Computed values

[r2SCAN] Ti5C2N3 [P-6m2]: D(E) averaged from about 0.2 eV below to about 0.2 eV above EF = 0.707 states/eV per atom
[MS0] ZrNb2Al [P4/mmm]: D(E) averaged from about 0.2 eV below to about 0.2 eV above EF = 0.991 states/eV per atom
[PBEsol] WRu3Si4 [R3]: D(E) averaged from about 0.2 eV below to about 0.2 eV above EF = 0.572 states/eV per atom
[LDA] PdSnIn2 [Cmmm] (remark: doubtful: it relaxed to a cell whose proportions differ from the given one's by over 8%): D(E) averaged from about 0.2 eV below to about 0.2 eV above EF = 0.514 states/eV per atom, mean Fermi velocity ⟨vF⟩ = 8.042 10⁵ m/s